r²SCAN+rVV10 gives Cs3NaTh2S6 (cesium sodium thorium sulfide) (space group C2/m, #12) a Vzz at the Na nucleus of 0.38 ×10²¹ V/m², a η of the EFG at Na of 0.51, a magnitude of CQ(Na) of 0.965 MHz, a max. NQR freq. (Na) of 0.503 MHz, a Vzz at the Th nucleus of 11.0 ×10²¹ V/m² and a η of the EFG at Th of 0.10.
r2SCAN meta-GGA predicts that Al2 Fe1 Ir2 Mn1 V2 (space group P-4m2, #115) has a Vzz at the V nucleus of -0.11 ×10²¹ V/m², a η of the EFG at V of 0.97, a magnitude of CQ(V) of 0.142 MHz, a max. NQR freq. (V) of 0.027 MHz, a Vzz at the Mn nucleus of -0.12 ×10²¹ V/m² and a η of the EFG at Mn of 0.00.